First-principles data

monoclinic Cu₄Pd₂Ti in C2/m (constrained to the TiPd₂Au₄ lattice) was studied in r2SCAN, where its average nearest-neighbor distance ⟨d_NN⟩ equals 2.710 angstrom and its Cu-site bond length averaged over the 12 nearest neighbours equals 2.861 angstrom.
1T-NbS2 in P-3m1 (+2.4% uniaxial strain along [1-100], other dimensions held) was studied in r²SCAN+D3(BJ), where its average nearest-neighbor distance ⟨d_NN⟩ equals 2.476 angstrom, its distance from sulfur to the closest atom in its first coordination shell equals 2.476 angstrom and its distance from sulfur to the furthest atom in its first coordination sphere equals 2.486 angstrom.
chalcopyrite MgSiP2 in I-42d (-4.5% uniaxial strain along [110], other dimensions held) was studied in HSE06, where its average nearest-neighbor distance ⟨d_NN⟩ equals 2.281 angstrom, its distance from silicon to the closest atom in its first coordination shell equals 2.215 angstrom and its distance from silicon to the furthest atom in its first coordination sphere equals 2.226 angstrom.
orthorhombic MnAlSb₂O₈ in Cmmm (constrained to the CrMnSb₂O₈ lattice) was studied in r2SCAN, where its average nearest-neighbor distance ⟨d_NN⟩ equals 1.961 angstrom and its Al-site bond length averaged over the 6 nearest neighbours equals 1.957 angstrom.
Within r2SCAN, orthorhombic Cd₄AuAgZr₂ in Amm2 (constrained to the Zr₂AgAuZn₄ lattice) is found to have an average nearest-neighbor distance ⟨d_NN⟩ of 2.751 angstrom and a Cd-site bond length averaged over the 11 nearest neighbours of 2.848 angstrom.
Within r2SCAN, orthorhombic Bi₃Pd₈Sr₄Sb in Fmm2 (+3% biaxial strain parallel to (010), zero out-of-plane strain) is found to have an average nearest-neighbor distance ⟨d_NN⟩ of 2.822 angstrom, a distance from antimony to the closest atom in its first coordination shell of 2.678 angstrom and a distance from antimony to the furthest atom in its first coordination sphere of 2.745 angstrom.
Within PBEsol, tetragonal Pb₄Fe in P4/mcc (constrained to the FeSn₄ lattice) is found to have an average nearest-neighbor distance ⟨d_NN⟩ of 2.714 angstrom and a Pb-site bond length averaged over the 2 nearest neighbours of 2.714 angstrom.
Within r2SCAN, tetragonal Ni₂ZrSi₂ in I4/mmm (shear strain of +4.5% between the [100] and [001] directions) is found to have an average nearest-neighbor distance ⟨d_NN⟩ of 2.356 angstrom, a distance from silicon to the closest atom in its first coordination shell of 2.231 angstrom and a distance from silicon to the furthest atom in its first coordination sphere of 2.328 angstrom.
Within r²SCAN+D3(BJ), triclinic Ti₄S₆TeSe in P1 (constrained to the Mo₄S₆TeSe lattice) is found to have an average nearest-neighbor distance ⟨d_NN⟩ of 2.405 angstrom and a Ti-site bond length averaged over the 6 nearest neighbours of 2.456 angstrom.
Within HSE06, CaPb2Te3 in P-3m1 (on the lattice of SrPb2Te3) is found to have an average nearest-neighbor distance ⟨d_NN⟩ of 3.282 angstrom and a Ca-site bond length averaged over the 6 nearest neighbours of 3.262 angstrom.
Within PBEsol, orthorhombic gallium monosulfide in Pnnm (initially P21/c) (remark: doubtful) is found to have an average nearest-neighbor distance ⟨d_NN⟩ of 2.326 angstrom, a lattice parameter a of 4.602 angstrom, a lattice parameter b of 9.582 angstrom and a closest interatomic contact involving gallium of 2.326 angstrom.
CaSbO3 in C2/m (on the lattice of BaSbO3) was studied in PBEsol, where its average nearest-neighbor distance ⟨d_NN⟩ equals 2.170 angstrom and its Ca-site bond length averaged over the 12 nearest neighbours equals 3.015 angstrom.
Within PBEsol, monoclinic HgIrSe₄ in P2/m (constrained to the IrHgS₄ lattice) is found to have an average nearest-neighbor distance ⟨d_NN⟩ of 2.453 angstrom and a Se-site bond length averaged over the 3 nearest neighbours of 2.494 angstrom.
Within PBEsol, orthorhombic GaIn₃As₄ in Amm2 (+4.5% biaxial strain parallel to (001), zero out-of-plane strain) is found to have an average nearest-neighbor distance ⟨d_NN⟩ of 2.630 angstrom, a distance from arsenic to the closest atom in its first coordination shell of 2.567 angstrom and a distance from arsenic to the furthest atom in its first coordination sphere of 2.765 angstrom.
tetragonal PbCd₃S₃Se in P4/mmm (constrained to the Cd₃HgS₃Se lattice) was studied in r2SCAN, where its average nearest-neighbor distance ⟨d_NN⟩ equals 2.754 angstrom and its Pb-site bond length averaged over the 6 nearest neighbours equals 2.771 angstrom.
Within r2SCAN, tetragonal AgLaSbF in P4/nmm (constrained to the LaAgAsF lattice) is found to have an average nearest-neighbor distance ⟨d_NN⟩ of 2.654 angstrom and a Sb-site bond length averaged over the 4 nearest neighbours of 2.769 angstrom.
Within PBEsol, orthorhombic PtCo₂ in Cmcm (udud magnetic order) is found to have an average nearest-neighbor distance ⟨d_NN⟩ of 2.519 angstrom.
Within r2SCAN, Ag2AuIn in P4/mmm (on the lattice of Ni2AuIn) is found to have an average nearest-neighbor distance ⟨d_NN⟩ of 2.689 angstrom and an Ag-site bond length averaged over the 12 nearest neighbours of 2.738 angstrom.
Within r²SCAN+rVV10, rhombohedral SrGe₂P₂ in R3̄m (under uniaxial strain of +1.5% in the [0001] direction, other dimensions fixed) is found to have an average nearest-neighbor distance ⟨d_NN⟩ of 2.623 angstrom, a distance from germanium to the closest atom in its first coordination shell of 2.518 angstrom and a distance from germanium to the furthest atom in its first coordination sphere of 2.518 angstrom.
Within PBEsol, LiZrPt2 in P4/mmm (on the lattice of LiNbPt2) is found to have an average nearest-neighbor distance ⟨d_NN⟩ of 2.594 angstrom and a Zr-site bond length averaged over the 12 nearest neighbours of 2.829 angstrom.
Pb3Au2Zn2P4 in P-3m1 (+3.6% shear strain between [11-20] and [0001]) was studied in r2SCAN, where its average nearest-neighbor distance ⟨d_NN⟩ equals 2.611 angstrom, its distance from lead to the closest atom in its first coordination shell equals 3.027 angstrom and its distance from lead to the furthest atom in its first coordination sphere equals 3.627 angstrom.
beta-Ga2Se3 in Cc (+3.6% shear strain between [100] and [010]) was studied in r2SCAN, where its average nearest-neighbor distance ⟨d_NN⟩ equals 2.384 angstrom, its distance from gallium to the closest atom in its first coordination shell equals 2.335 angstrom and its distance from gallium to the furthest atom in its first coordination sphere equals 2.475 angstrom.
tetragonal Nb₉Cr in P4/mmm (constrained to the TiNb₉ lattice) was studied in r2SCAN, where its average nearest-neighbor distance ⟨d_NN⟩ equals 2.835 angstrom and its Cr-site bond length averaged over the 8 nearest neighbours equals 2.766 angstrom.
Within r2SCAN, cubic gallium(III) antimonide in Pa3̄ (+1.6% biaxial strain parallel to (111), zero out-of-plane strain) is found to have an average nearest-neighbor distance ⟨d_NN⟩ of 2.642 angstrom, a distance from gallium to the closest atom in its first coordination shell of 2.637 angstrom and a distance from gallium to the furthest atom in its first coordination sphere of 2.748 angstrom.